First-principles data

HISS gives the point defect In(Hf) in ferroelectric orthorhombic HfO2 (net spin 2 μB at charge +1 and 1 μB at charge 0) (remark: the same atoms are lower as another defect; such values missed their lab check) an emission linewidth at 0 K for electron capture by the +1 charge state of 0.56 eV.

PBEsol on HSE06 geometries predicts that Fe(Ga)–Li(Ga) in wurtzite GaN [P63mc] (charge -1, spin 3, about Cs symmetry, nucleus: Ga with 4 N at 1.92 to 1.95 Å, 5.23 Å from the atom with the most spin) (remark: a state with opposed spins is lower; not HSE06's ground state; not a gapped ground state in this method) has a C_Q(⁶⁹Ga) of 9.36 MHz and a net spin within the atom's Voronoi cell of 0.000 electrons.

DD-PBE0 on HSE06 geometries predicts that S on C's site next to vanadium (V, which isn't a vacancy) on Si's site in 4H-SiC [P63mc] (4H polytype, charge 0, spin 3/2, on the quasi-cubic site of C and the quasi-cubic site of Si, about Cs symmetry, nucleus: Si with 4 C at 1.81 to 1.91 Å, 3.2 Å from the atom with the most spin, mean of 2 alike) (remark: the isotropic part lacks core polarization) has an A_iso(²⁹Si) of -20.0 MHz and an anisotropic ²⁹Si hyperfine constant b (A∥ = a + 2b) of -0.51 MHz.

DFT (r2SCAN) gives α-Ga2O3 (R-3c) with F on 4.17% of the O sites (2.6×10²¹ cm⁻³) (periodic array of neutral dopants, at the undoped r2SCAN lattice, no spin-orbit coupling) (remark: the same calculation in HSE06 missed its lab check) a Fermi energy referenced to the VBM of 5.187 eV, a m*_opt (electrons) of 0.537 m_0 and an unscreened free-carrier plasma energy of 2.58 eV.

RPBE gives Zn diffusion in bulk fcc Ir (remark: the same calculation in r2SCAN missed its lab check) an energy of Zn in the substitutional position above its ground-state configuration there of 0.00 eV and an energy of the Zn_Ir–v_Ir pair above the most favourable Zn configuration there of 1.54 eV.

DFT (PBEsol) gives Mn hopping between interstitial positions in zinc-blende BAs (path: the lowest for long-range travel, charge 0) (remark: not checked against measurements) a lowest principal value of the elastic dipole difference, saddle point minus orientation-averaged ground state (positive = expansive) of -1.5 eV, a middle principal value of the elastic dipole difference between the transition state and the orientational average of the ground state, positive for expansion of 5.2 eV and a largest eigenvalue of ΔP_ij = P_ij(saddle) − ⟨P_ij(ground state)⟩ averaged over orientations (positive for lattice expansion) of 10.8 eV.

DFT (r2SCAN) predicts that As(Ge)–N(Ge) in Ge-I (at the measured lattice, charge 0, C3v symmetry, local vibrational mode: the only one, 2-fold degenerate) has a proportion of the vibrational mode's kinetic energy localised on the nitrogen of the defect of 0.92, a maximum kinetic energy distribution (KED) fraction among the 3 germanium atoms 1.94 Å from the defect's nitrogen of 0.03, a mode KE fraction on one Ge at 1.94 Å from defect N (2nd highest of 3 values) of 0.03 and a squared amplitude of the normalised mass-weighted eigenvector on a Ge atom 1.94 Å from the defect N, 3rd largest of 3 such values of 0.03.

HSE06 on r2SCAN+rVV10 geometries predicts that monoclinic (P21/c) ZrO2 with La on 3.12% and Sc on 3.12% of cation sites and compensating vacancies on 1.56% of O sites (stress-free, one quasi-random Zr30LaScO63 cell) (remark: not checked against measurements) has a total energy difference with respect to the polar Pca2_1 polymorph of -48.9 meV per formula unit.

PBEsol on HSE06 geometries gives the point defect Se(N) in 2H-AlN (charge 0, spin 1/2, about Cs symmetry) a total spin-up minus spin-down population of the Al atoms of 0.62 electrons, a total spin-up minus spin-down population of the N atoms of 0.38 electrons and a total spin-up minus spin-down population of the Se atoms of 0.00 electrons.

DFT (r2SCAN) gives an O atom (bonded to 3 In and 1 Ga; 2.97 Å from the defect) at an O vacancy holding one H (charge +1; as H on metal; the missing O was bonded to 2 In and 1 Ga; nearest metals Ga at 1.9 Å, In at 2.1 Å, In at 2.2 Å, In at 3.4 Å and In at 3.6 Å) in amorphous indium-gallium oxide (2:1 In:Ga) (remark: such values missed their lab check; a learned potential made the glass) a ¹⁷O C_Q of -3.13 MHz and an asymmetry η_Q of the quadrupole coupling tensor of 0.51.

DFT (PBEsol) predicts that polar o-Hf0.5Zr0.5O2 co-doped on the cation sublattice with Ge (6.25%) and Ce (6.25%) (stress-free, one quasi-random Hf14Zr14Ge2Ce2O64 cell, uniform polarization reversal with oxygen crossing the cation planes, through Pbcm) (remark: not checked against measurements) has a ferroelectric switching energy barrier of 145.8 meV per formula unit, an energy of the polarization-reversed state with respect to the starting state, for a fixed dopant arrangement of -5.4 meV per formula unit and a switched charge density along c divided by two (P_s) of 76.6 μC cm⁻².

DFT (r2SCAN) predicts that N(O)–S(O) in α-quartz SiO2 [P3221] (in its lowest form at each charge) (remark: not checked against measurements) has a relaxation volume for q = -1, E_F at the VBM of 24.7 Å³, a ΔV_rel (q = -1, E_F = E_C) of 9.8 Å³, a dΔE_f/dε for (001) in-plane biaxial strain (positive in tension), q = -1, ε_F = 0 at the VBM of -116 meV/%, a minimum ∂E_form/∂ε over orientations, uniaxial tension along [100] with lateral relaxation, charge state -1, Fermi level at E_v of -75 meV/% and a maximum strain derivative of the defect formation energy over orientations, uniaxial tension along [100], charge state -1, Fermi level at the VBM of -26 meV/%.

rev-vdW-DF2 gives the Sn_n cluster (n = 3) adsorbed on a 1T-phase SnS2 monolayer (lowest form found, unreacted with the surface) (remark: the same calculation in r2SCAN+rVV10 missed its lab check) a cluster binding energy per atom vs. separated adatoms on the surface (positive = bound) of -0.02 eV and a binding energy of one atom to the rest of the adsorbed cluster, relative to an isolated adatom (positive if bound) of 0.14 eV.

LAK on r2SCAN geometries predicts that a Zn atom (bonded to 3 O; to 4 O without the defect; 2.68 Å from the defect) at an O vacancy (charge 0; the missing O was bonded to 1 In, 1 Ga and 2 Zn; nearest metals Ga at 1.6 Å, In at 1.6 Å, Zn at 2.7 Å, Zn at 2.9 Å and Ga at 3.1 Å) in amorphous In-Ga-Zn-O (In:Ga:Zn = 1:1:2) (remark: such values missed their lab check; a learned potential made the glass) has a ⁶⁷Zn quadrupole coupling C_Q (eQV_zz/h) of 55.4 MHz.

optB88-vdW on rev-vdW-DF2 geometries predicts that an ordered monolayer of the phosphonic acid C2H7O3P (R-PO(OH)2 → RPO3H* + ½ H2, R = ethyl) on bare RuAl(110) (remark: not checked against measurements; r2SCAN+rVV10's magnetism here may be an artefact; a small difference, which magnifies errors) has an incremental reaction energy per added molecule (3.19 → 3.99 nm⁻², negative if exothermic) of -2.3 eV.

DFT (r2SCAN) predicts that a Ga atom (with a share of the trapped electrons; neighbours O at 1.90, 1.90 and 1.96 Å; nearest metal Ga at 2.64 Å; 1.52 Å from the defect) at an O vacancy (charge 0; the missing O was bonded to 3 Ga; nearest metals Ga at 1.5 Å, Ga at 1.8 Å, Ga at 2.4 Å, Zn at 3.2 Å and Ga at 3.5 Å) in amorphous gallium-zinc oxide (5:1 Ga:Zn) (remark: not checked against measurements; a learned potential made the glass; with the core hole its sign may differ) has a Ga 1s binding energy shift in the initial-state approximation, relative to the Ga mean in the pristine film of 0.19 eV and an initial-state Ga 1s core-level shift (CLS) from the same atom's binding energy in the pristine structure of 0.01 eV.